Simulation summary

Ru(0001) (clean surface), surface Ru atom (bonded to 9 Ru, and to W of the adsorbate; 0.1 Å below the adsorbate-free surface's top heavy atom) beside intact adsorbed WF6, θ = 0.99 nm⁻² by RPBE ΔSCF on r²SCAN+rVV10 geometries (remark: its lab check passed, but had no case like this) -> core-level Ru 3d5/2 binding energy (from the Fermi level, calibrated to one measured line) 279.56 eV, core-level Ru 3d5/2 binding-energy shift (relative to the substrate's own line) -0.43 eV
clean (110) surface of RuAl, surface Ru atom (bonded to 6 Al and 4 Ru, and to Br of the adsorbate; 0.1 Å above the adsorbate-free surface's top heavy atom; one of 4 alike) beside reacted Br2 (split into 2 × Br (on Ru)), θ = 1.00 nm⁻² by r²SCAN ΔSCF on r²SCAN+rVV10 geometries (remark: its lab check passed, but had no case like this; its calibration, in a metal, may not carry over; other products may be lower) -> core-level Ru 3d5/2 binding energy (from the Fermi level, calibrated to one measured line) 278.74 eV
OH/H-terminated Si(100)-(2×1) (one of each per dimer, all OH on the same side of the dimer row), Ru atom (in O3Ru; bonded to 3 O, and to Si of the surface) of reacted RuO4 (split into O2Ru (on Si) and 2 × O (on Si)), θ = 0.85 nm⁻² by HSE06 ΔSCF on r²SCAN+rVV10 geometries (remark: its lab check passed, but had no case like this; its calibration, in a metal, may not carry over; other products may be lower; less sure, as electrons probably drifted into a level that the hole pulls down; less sure for a transition metal in a compound) -> core-level Ru 3d5/2 binding energy (from the vacuum level of the adsorbate-free surface, calibrated to one measured line) 283.81 eV
bare W(110), Ru atom (in C8H10O2Ru; bonded to 6 C, and to 2 W of the surface) of reacted tricarbonyl(2,3-dimethylbutadiene)ruthenium (split into C8H10O2Ru (on W) and CO (on W)), coverage 0.88 per nm² by r²SCAN ΔSCF on r²SCAN+rVV10 geometries (remark: its lab check passed, but had no case like this; its calibration, in a metal, may not carry over; other products may be lower; less sure for a transition metal in a compound) -> core-level Ru 3d5/2 binding energy (from the Fermi level, calibrated to one measured line) 280.40 eV
Ir(111) (clean surface), Ru atom (bonded to 4 O, and to Ir of the surface) of intact adsorbed RuO4, θ = 0.98 nm⁻² by PBEsol ΔSCF on r²SCAN+rVV10 geometries (remark: its lab check passed, but had no case like this; its calibration, in a metal, may not carry over; at best metastable, as a reacted form is lower; less sure for a transition metal in a compound) -> core-level Ru 3d5/2 binding energy (from the Fermi level, calibrated to one measured line) 282.07 eV
(0001)-oriented β-Si<sub>3</sub>N<sub>4</sub> with surface concentrations of 6.0 × 10¹⁴ NH<sub>2</sub>/cm² and 6.0 × 10¹⁴ NH/cm², Ru atom (in C8H8O2Ru; bonded to 6 C, and to N of the surface) of the adsorbed product of the step Ru(chd)(CO)3 → Ru(chd)(CO)2* + CO (chd = 1,3-cyclohexadiene), θ = 0.67 nm⁻² by HSE06 ΔSCF on r²SCAN+rVV10 geometries (remark: its lab check passed, but had no case like this; its calibration, in a metal, may not carry over; the product may have lower forms; less sure for a transition metal in a compound) -> core-level Ru 3d5/2 binding energy (from the vacuum level of the adsorbate-free surface, calibrated to one measured line) 284.89 eV